Computed values

[r2SCAN meta-GGA] Zr4Mn5Co7Ir4 [I-4]: ΔHf = -0.41 eV per atom
[r2SCAN meta-GGA] BaO (barium oxide) [P4/nmm, tetragonal]: ΔHf = -2.48 eV per atom [measured: BaO (cubic, Fm-3m): formation enthalpy -548.1 kJ/mol (298 K)]
[r2SCAN+rVV10] RbSc2F7 [I4/mmm]: ΔHf = -4.00 eV per atom
[r2SCAN+U] Na2CoGeO4 [Pmn21, orthorhombic]: ΔHf = -1.81 eV per atom
[LAK] LiAlSi [Pnma, orthorhombic]: ΔHf = -0.15 eV per atom
[r2SCAN meta-GGA] Li8O(BO3)2 [P-1]: ΔHf = -2.32 eV per atom
[r2SCAN meta-GGA] Ca4SeS3 [Cmmm, orthorhombic]: ΔHf = -2.42 eV per atom
[r2SCAN+U] KSrCrF6 [P31c, trigonal]: ΔHf = -3.47 eV per atom
[GGA-PBE] La5Sn4 [Cmce, orthorhombic]: ΔHf = -0.78 eV per atom
[r2SCAN+rVV10] Cu2S (copper(I) sulfide) [P-3m1, trigonal]: ΔHf = 0.06 eV per atom [measured: Cu2S (chalcocite, P21/c): formation enthalpy -81.2 kJ/mol (298.15 K)]
[r2SCAN+D4] Zr2Te [P4/nmm, tetragonal]: ΔHf = -0.68 eV per atom
[r2SCAN meta-GGA] KLi2As [Pmmn, orthorhombic]: ΔHf = -0.72 eV per atom
[r2SCAN meta-GGA] LiBiO2 [Iba2, orthorhombic]: ΔHf = -1.60 eV per atom
[GGA-PBE] Li13Si3 [P2/m, monoclinic]: ΔHf = -0.20 eV per atom
[r2SCAN meta-GGA] TlS (thallium monosulfide) [Pnma, orthorhombic]: ΔHf = -0.29 eV per atom [measured: TlS (I4/mcm): formation enthalpy -52.72 kJ/mol, or -0.2732 eV/atom (298 K)]
[r2SCAN meta-GGA] ilmenite-type NiMnO3: ΔHf = -1.75 eV per atom
[HSE06 hybrid DFT] Sc3AlO6 [Pna21, orthorhombic]: ΔHf = -3.48 eV per atom
[r2SCAN meta-GGA] MgNiPb2 [Cmcm, orthorhombic]: ΔHf = 0.06 eV per atom
[r2SCAN+rVV10] AcSbAs [Cmce]: ΔHf = -1.15 eV per atom
[r2SCAN meta-GGA] FeBe2B2 [C2/m, monoclinic]: ΔHf = 0.03 eV per atom
[r2SCAN meta-GGA] CrTi2S4 [C2/m, monoclinic]: ΔHf = -1.45 eV per atom
[r2SCAN meta-GGA] NaSi6 [Cmcm]: ΔHf = 0.04 eV per atom
[GGA-PBE] Cs2TlVF6 [Fm-3m, cubic]: ΔHf = -2.67 eV per atom
[r2SCAN meta-GGA] NbRu3B [Pm-3m, cubic]: ΔHf = -0.29 eV per atom
[r2SCAN+rVV10] LaI2Br [P-1, triclinic], ISPIN = 1: ΔHf = -1.92 eV per atom
[r2SCAN+U] Cs2MnBr5 [P4/mmm, tetragonal]: ΔHf = -1.53 eV per atom
[rev-vdW-DF2] Hf2Os3Sb2 [R3m, rhombohedral]: ΔHf = -0.25 eV per atom
[HSE06 hybrid DFT] Ag2HgO2 [Ibam, orthorhombic]: ΔHf = -0.07 eV per atom
[r2SCAN meta-GGA] NaRhGeO4 [Pmc21, orthorhombic]: ΔHf = -1.56 eV per atom
[GGA-PBE] Fe2CoIr [Fm-3m, cubic]: ΔHf = -0.01 eV per atom
[r2SCAN+rVV10] TaCS [P-3m1]: ΔHf = -0.42 eV per atom
[r2SCAN meta-GGA] Ta5Ni2Ge3 [C2/m, monoclinic]: ΔHf = -0.26 eV per atom